DFT results

We ran GW (G0W0 from PBEsol) on GaSeBr7 in Pc (+2% uniaxial strain along [100], other dimensions held) and found that its calculated energy band gap is 3.8 eV.
We ran DFT (PBEsol) on Cu2CdGeTe4 in I-42m (+3% shear strain between [110] and [001]) and found that its energy relative to the unstrained structure is 2.170 meV atom⁻¹ and its shear stress is 0.848 GPa.
When Zn5In2S8 in I-4m2 (+1.6% uniaxial strain along [110], other dimensions held) is calculated with DFT (PBEsol), the hole conductivity effective mass (directional harmonic mean) is 0.458 mₑ, the energy relative to the unstrained structure is 1.129 meV atom⁻¹ and the uniaxial stress (+ tensile, − compressive) is 1.255 GPa.
We ran DFT (r2SCAN) on WNi4 in I4/m (+2.4% uniaxial strain along [110], other dimensions held) and found that its density of states N(E) averaged over approximately EF ± 0.2 eV is 0.881 states/eV per atom, its energy relative to the unstrained structure is 7.281 meV atom⁻¹ and its uniaxial stress (+ tensile, − compressive) is 8.677 GPa.
We ran hybrid DFT (HSE06) on FrMnAs in No. 129 and found that its calculated direct gap Eg,dir is 0.385 eV and its largest atomic spin magnetic moment is 4.161 μ_B.
When InScTl2Se4 in No. 10 is calculated with DFT (r2SCAN), the bulk modulus B is 46 GPa.
We ran SevenNet-0 (machine-learned potential) on WP4 in No. 15 and found that its formation energy per atom is -0.3 eV/atom.
When InPO4 in No. 180 is calculated with DFT (PBEsol), the formation energy per atom is -2.0 eV/atom.
When SrCaNi2Al6 in No. 38 is calculated with PET-OMat-S (machine-learned potential), the bulk modulus B is 70 GPa.
When Al2GeS in No. 122 (4 GPa) is calculated with hybrid DFT (HSE06), the calculated energy band gap is 1.7 eV.
We ran MACE-MPA-0 (machine-learned potential) on Zr7Te in No. 225 and found that its bulk modulus B is 109 GPa.
We ran LAK on Zr2SnP in No. 194 and found that its calculated energy band gap is 0.0 eV.
When MgRuCo2C in No. 123 (-1.5% equibiaxial strain in (001)) is calculated with DFT (r2SCAN), the density of states N(E) averaged over approximately EF ± 0.2 eV is 0.581 states/eV per atom, the spin polarization near EF is -76.67 % and the largest atomic spin magnetic moment is 1.154 μ_B.
We ran DFT (PBEsol) on WTeO6 in No. 65 (+1.6% biaxial strain parallel to (100), zero out-of-plane strain) and found that its energy relative to the unstrained structure is 10.43 meV atom⁻¹ and its mean biaxial stress (tension positive) is 7.132 GPa.
When InAl7As7P in No. 8 (6 GPa) is calculated with DFT (r2SCAN), the lattice constant a is 13.08 angstrom, the lattice parameter b is 3.938 angstrom, the c-axis length is 13.64 angstrom, the mass per unit volume is 4.122 g cm⁻³, the average nearest-neighbor distance ⟨dNN⟩ is 2.390 angstrom and the shortest bond length from Al to its first coordination sphere is 2.332 angstrom.
When Sr3WO6 in No. 12 (+1% equibiaxial strain in (010)) is calculated with DFT (r2SCAN), the mean atomic volume is 15 Å^3/atom.
When CrPd2Ag in P4/mmm (at 4 GPa) is calculated with PBEsol+SOC, the magnetization M is 0.8 μB per atom.
We ran DFT (PBEsol) on TiNbRh6Tl4 in No. 65 and found that its density of states N(E) averaged over approximately EF ± 0.4 eV is 0.677 states/eV per atom, its G_VRH is 30.84 GPa, its E_VRH is 86.64 GPa, its Poisson's ratio (Hill) is 0.405, its aggregate compressional wave velocity VP is 3.851 km/s and its polycrystalline shear wave velocity is 1.540 km/s.
When W3SiC in No. 63 is calculated with PET-OMAD-S (machine-learned potential), the mean atomic volume is 13 Å^3/atom.
We ran SOGGA11 on C6H6Br2As2O in No. 2 (remark: doubtful: it includes the strain energy of another functional's geometry) and found that its formation energy per atom is 0.2 eV/atom.
We ran GLLB-SC on Al2TeS4 in C2/m and found that its hole conductivity effective mass (directional harmonic mean) is 1.126 mₑ.
When Fe8Co4PbGe3 in No. 215 is calculated with DFT (r2SCAN), the mass per unit volume is 9.414 g cm⁻³, the average nearest-neighbor distance ⟨dNN⟩ is 2.466 angstrom, the lattice constant a is 5.803 angstrom and the average Pb-site bond length (8 nearest neighbors) is 2.604 angstrom.
When Cu3CS4 in No. 121 (-0.5% uniaxial deformation along [001]) is calculated with DFT (PBEsol), the energy relative to the unstrained structure is 0.071 meV atom⁻¹ and the uniaxial stress (+ tensile, − compressive) is -0.368 GPa.
When Hg2STe in No. 122 is calculated with Stillinger-Weber (force field), the bulk modulus B is 52 GPa.